Computed values

Pt-Pd-Sn compound Pt₆PdSn (P4/mmm, no. 123), neutral vacancy on the platinum sublattice (next to 4 Pd and 8 Pt), cell size N_atoms = 32 | HSE06 | density of states within about 0.4 eV of the Fermi energy 0.717 states/eV per atom
molybdenum diphosphide (Cmc2₁, no. 36), selenium incorporated on the molybdenum sublattice, 1/12 substitution | SG4 (remark: doubtful: it includes the strain energy of another functional's geometry) | energy of substitution 4.47 eV
LiNbO3-type PbZnO₃, neutral vacancy on the zinc sublattice, cell size N_atoms = 40 | r²SCAN | mean outward NN displacement Δr around the defect 0.136 Å | greatest distance moved by any host atom 0.190 Å
Sc-Pt-Au compound Sc₄PtAu₃ (Pmmm, no. 47), neutral vacancy on the scandium sublattice (next to 8 Au), 32-atom supercell, referenced to the pure elements | HSE06 (remark: doubtful: it includes the strain energy of another functional's geometry) | E_form 2.09 eV